Simulation summary

| crystal | case | method | remark | adsorption energy (negative if bound) [eV] |
|---|---|---|---|---|
| WCl5 on hydroxylated bixbyite In2O3(111) with 3.4 bridging OH per nm² | associative (non-dissociative) adsorption at 0.56 nm⁻² | RPBE-D3//r2SCAN+rVV10 | not checked against measurements; the gap nearly closes, so it's sensitive to the cell and method; a bond of the surface opens | -3.11 |
| aniline adsorbed on fluorinated wurtzite ZnO(0001), with 5.6 bridging F per nm² | associative (non-dissociative) adsorption at 0.92 nm⁻² | r2SCAN+rVV10 | not checked against measurements; the slab has an unscreened polarization field; a bond of the surface opens | -2.14 |